LaPdBi2 (C2/m), magnesium-on-bismuth substitution (MgBi) (4-fold site), on 1 of 16 sublattice sites; HSE06 hybrid DFT (remark: doubtful: it includes the strain energy of another functional's geometry); substitution energy E_sub: 0.33 eV
ZrSn2Se6 (P-31m); r2SCAN meta-GGA; theoretical lowest direct band-gap energy E_dir: 0.645 eV
Ag3AsO4 (R3c), sulfur-on-oxygen substitution (SO) (1-fold site), on 1 of 16 sublattice sites; PBEsol+D3 (remark: doubtful: it includes the strain energy of another functional's geometry); substitution energy E_sub: 0.80 eV
(100) TiPtAuCu surface (I-4m2), 9.7 Å thick film; HSE06 hybrid DFT (remark: doubtful: it includes the strain energy of another functional's geometry); surface energy: 1.91 J/m^2
(010) Al3BNP3 surface (Cm), 8.7 Å thick film; HSE06 hybrid DFT; electron affinity (EA): 4.24 eV
Ti2CF2, sheet; DFT (PBEsol); E_vac − EF: 4.67 eV
Ba4Ni (Fdd2), neutral native barium interstitial (Ba(i)), nickel-rich, 30 atoms/cell; DFT (PBEsol); formation enthalpy: 1.34 eV
Cs2SnPbSe6 (P1); r2SCAN meta-GGA; mean separation ⟨d⟩ between lead and its 5 closest neighbors: 2.750 Å
ScNbB3 (Cmcm); HSE06 hybrid DFT; average DOS within approximately ±0.2 eV of the Fermi level: 0.239 states/eV per atom
AgCu3, (110) film, parent-cubic {100} orientation, thickness of about 8 Å, with replacement of the outermost silver by platinum; DFT (PBEsol) (remark: doubtful); average DOS within approximately ±0.2 eV of the Fermi level: 0.295 states/eV per atom
Y2PtSi (Amm2), neutral platinum vacancy (VPt), vs. pure elements, 24 atoms/cell; HSE06 hybrid DFT (remark: doubtful: it includes the strain energy of another functional's geometry); formation enthalpy: 2.84 eV
V3Mo5 (P4/mmm); r2SCAN meta-GGA; formation energy per atom: -0.13 eV/atom
Sr2CaPd3Sb4 (C222); r2SCAN meta-GGA; average DOS within approximately ±0.4 eV of the Fermi level: 0.409 states/eV per atom
ScRh3 (Pm-3m), (111) surface, 9.0 Å film; PET-OMat-S (machine-learned potential); surface energy: 1.68 J/m^2
(11-20) CdS surface (R3m), 10.3 Å thick film; HSE12s; theoretical lowest direct band-gap energy E_dir: 2.744 eV; vs observed: bulk CdS (P63mc): band gap 2.4 eV (295 K)
Ru4CoAl5 (P4/mmm); r2SCAN meta-GGA; atomic volume: 12.9 Å3/atom
Cd2SnPbP4 (I-4); r2SCAN meta-GGA; formation energy per atom: -0.08 eV/atom
(10-10) Hf3Ir3GaGe2 surface (P-62m), 5.6 Å thick film; HSE06 hybrid DFT; average DOS within approximately ±0.2 eV of the Fermi level: 0.456 states/eV per atom
3R-NbS2; r2SCAN+D3(BJ); atomic volume: 19.4 Å3/atom
Hf6TiC7 (R-3m), neutral C interstitial, 42-atom cell; r2SCAN meta-GGA; average DOS within approximately ±0.4 eV of the Fermi level: 0.154 states/eV per atom
Cu2GeSeTe2 (Cm); DFT (PBEsol); atomic volume: 24.4 Å3/atom
(101) Pd4Ni surface (I4/mmm), 8.1 Å thick film; SevenNet-0 (machine-learned potential); surface energy: 1.56 J/m^2
ZrMnGe2 (P4/nmm), vanadium-on-manganese substitution, on 1 of 8 sublattice sites; r2SCAN meta-GGA (remark: doubtful: the reference from which the result counts may be unsound); relative change in mean atomic volume: 2.906 %
(100) Ti2RuNiGe2 surface (Pmn2_1), 5.7 Å thick film; HSE03 (remark: doubtful: the cells may differ in a second way, such as a distortion that only some of them made, so their differences needn't come from the stated change); E_vac − EF: 4.47 eV